Calculated properties

Within r2SCAN, a Zn atom (bonded to 4 O; 3.39 Å from the defect) at an O vacancy holding one H (charge +1; as H on metal; the missing O was bonded to 1 In, 1 Ga and 2 Zn; nearest metals Ga at 2.0 Å, Zn at 2.2 Å, Zn at 2.4 Å, In at 3.0 Å and Ga at 3.1 Å) in InGaZnO4 (amorphous) (remark: such values missed their lab check; a learned potential made the glass; the sign means little, as η is near 1) is found to have a quadrupole coupling C_Q of ⁶⁷Zn of 27.6 MHz and a field-gradient asymmetry η of 0.92.